Calculated properties

At the GGA-PBE level, a (001)-oriented surface of marcasite-type nickel diarsenide (film thickness 8.8 Å) shows a calculated band gap of 0.00 eV. Experimentally, bulk NiAs2 (β, rammelsbergite, marcasite type, Pnnm) has a band gap of 0.05 eV (ceramic, thermal gap, approximate, from data at 400-500 K, resistivity vs temperature). According to HSE06@PBE, GaAlPSb (space group P3m1) has a calculated band gap of 0.73 eV. According to r²SCAN, a (10-10)-oriented surface of TiMoN2 (titanium molybdenum nitride) (space group P-3m1) (film thickness 4.9 Å) has a calculated band gap of 0.00 eV. According to HSE06@PBE, a nanosheet of ordered In0.5Ga0.5Se (space group P6_3mc) (layer count 1) has a calculated band gap of 2.33 eV. According to HSE06@PBE, a (11-20)-oriented surface of wurtzite zinc sulfide (film thickness 7.6 Å) has a calculated band gap of 3.93 eV. In the lab, bulk ZnS (2H, P63mc) shows a band gap of 3.91 eV (2 K, gap at Gamma). According to PBE0@PBE, a (11-20)-oriented surface of ordered Sr0.5Ca0.5S0.5Te0.5 (space group R3m) (film thickness 8.8 Å) has a calculated band gap of 3.49 eV. According to HSE06@PBE, the (11-20) surface of K2Pb2PSb (space group P3m1) (8.9 Å film) has a calculated band gap of 0.74 eV. According to DFT-LDA, the (110) surface of Co2PdNi2 (space group I4mm) (5.3 Å film) has a calculated band gap of 0.00 eV.